First-principles data

1. post-reactive complex for HfI4 + Si2H6 → HfHI3 + SiH3SiH2I (ligand exchange, gas phase), singlet: ωB97X-D3(BJ) Hf-I distance (bond that the reaction breaks) 4.85 Å, Hf-I Mayer bond order (bond that the reaction breaks) 0.03, Si-H distance (bond that the reaction breaks) 2.23 Å, Si-H Mayer bond order (bond that the reaction breaks) 0.13, Hf-H distance (bond that the reaction forms) 1.87 Å, Hf-H Mayer bond order (bond that the reaction forms) 0.78
2. transition state for HfI4 + Si(OCH3)(OSiH3)3 → Hf(CH3O)I3 + SiI(OSiH3)3 in the gas phase, singlet path; second reactant: a molecular model of a methoxy group; surface modeled: silica: ωB97X-D3(BJ) (remark: another of the model's groups binds in the highest saddle, which may lie too low) Hf-I distance (breaking bond) 2.95 Å, Hf-I Mayer bond order (breaking bond) 0.59, Si-O distance (breaking bond) 1.76 Å, Si-O Mayer bond order (breaking bond) 0.80, Hf-O distance (forming bond) 2.17 Å, Hf-O Mayer bond order (forming bond) 0.49
3. gaseous HfI(NMe2)⁺, doublet, cation of: (dimethylamido)iodohafnium: ωB97X-D3(BJ) Hf-I distance 2.584 Å, Hf-N distance 1.936 Å, I-Hf-N angle 111 degrees
4. the reactant complex of the gas-phase reaction HfI4 + Si(OH)(OSiH3)3 → Hf(OSi(OSiH3)3)I3 + HI, singlet; second reactant: a molecular model of a lone silanol; surface modeled: silica: ωB97X-D3(BJ) Hf-I distance (bond that the reaction breaks) 2.77 Å, Hf-I Mayer bond order (bond that the reaction breaks) 1.04, H-O distance (bond that the reaction breaks) 0.97 Å, H-O Mayer bond order (bond that the reaction breaks) 0.88, Hf-O distance (bond that the reaction forms) 2.34 Å, Hf-O Mayer bond order (bond that the reaction forms) 0.35
5. transition state for HfI4 + HOSiH2OSiH2OH → Hf(OSiH2OSiH2OH)I3 + HI in the gas phase, singlet path; second reactant: a molecular model of a pair of neighbouring silanols; surface modeled: silica: ωB97X-D3(BJ) (remark: another of the model's groups binds in the highest saddle, which may lie too low) Hf-I distance (breaking bond) 3.04 Å, Hf-I Mayer bond order (breaking bond) 0.51, H-O distance (breaking bond) 1.49 Å, H-O Mayer bond order (breaking bond) 0.16, Hf-O distance (forming bond) 2.05 Å, Hf-O Mayer bond order (forming bond) 0.76
6. reaction intermediate of HfI4 + AlCl3 → HfClI3 + AlCl2I (ligand exchange, gas phase), singlet, with both the old and the new bonds: ωB97X-D3(BJ) Hf-I distance (bond that the reaction breaks) 3.01 Å, Hf-I Mayer bond order (bond that the reaction breaks) 0.52, Al-Cl distance (bond that the reaction breaks) 2.18 Å, Al-Cl Mayer bond order (bond that the reaction breaks) 0.89, Hf-Cl distance (bond that the reaction forms) 2.70 Å, Hf-Cl Mayer bond order (bond that the reaction forms) 0.42
7. HfI4 + Si2H6 → Hf(SiH3)I3 + SiH3I silylation transition state in the gas phase, singlet path: ωB97X-D3(BJ) Hf-I distance (breaking bond) 2.89 Å, Hf-I Mayer bond order (breaking bond) 0.56, Si-Si distance (breaking bond) 2.66 Å, Si-Si Mayer bond order (breaking bond) 0.45, Hf-Si distance (forming bond) 2.72 Å, Hf-Si Mayer bond order (forming bond) 0.61
8. transition state for HfI4 + Si(OH)(OSiH3)3 → Hf(OSi(OSiH3)3)I3 + HI in the gas phase, singlet path; second reactant: a molecular model of a lone silanol; surface modeled: silica: ωB97X-D3(BJ) (remark: another of the model's groups binds in the highest saddle, which may lie too low) Hf-I distance (breaking bond) 3.06 Å, Hf-I Mayer bond order (breaking bond) 0.48, H-O distance (breaking bond) 1.49 Å, H-O Mayer bond order (breaking bond) 0.17, Hf-O distance (forming bond) 2.10 Å, Hf-O Mayer bond order (forming bond) 0.70